First-principles data

CdYCaNaF8 (Pmmm, No. 47) by HSE -> computed minimum direct band gap 7.45 eV
Cs6OBr4 (R-3c, No. 167) by HSE -> computed band gap E_g 3.05 eV
CrZr3P8O28 (P1, No. 1) by HSE -> computed minimum direct band gap 2.21 eV
AlCuP2S6 (R3, No. 146), scheme: MBD-FI, parts: layers by HSE06+TS (on r2SCAN+D4's structures, with its gain from restacking) -> HSE06 exfoliation energy E_exf with TS dispersion correction 20.9 meV/Å^2
h-Al2Ti(131) by r²SCAN -> surface energy 1.62 J m-2
Ga4Sr(100) (I4/mmm, No. 139) by r²SCAN -> surface energy 0.75 J m-2
AlIrMgLi (F-43m, No. 216) by r²SCAN -> cell volume per atom 14.4 A^3/atom
AlNi2Y2 (Immm, No. 71) by r²SCAN -> magnetic moment 0.00 Bohr magnetons per atom
RbC4O4N3H2 (P-1, No. 2) by r²SCAN -> crystallographic density D_x 2.37 g/cm3, energy relative to competing phases 219 meV atom⁻¹, E_coh 5.07 eV/atom
AlPt2La (Pnma, No. 62) by r²SCAN -> E_f -1.23 eV/atom
InSc2S4 (C2/m, No. 12) by r²SCAN -> compression modulus 50 GPa
CoHf3Ge3(20-1) (C2/m, No. 12), spin polarisation off by r²SCAN -> surface energy 1.66 J m-2
MoSe7F48 (R-3, No. 148) by HSE06+D3 -> cell volume per atom 14.7 A^3/atom
Zr3N (R-3c, No. 167) by r²SCAN -> computed band gap E_g 0.00 eV
BeHgTe2 (I-42d, No. 122) by HSE06+D3 -> magnetic moment 0.00 Bohr magnetons per atom
PdRuZr4 (P4/mmm, No. 123) by r²SCAN -> cell volume per atom 19.5 A^3/atom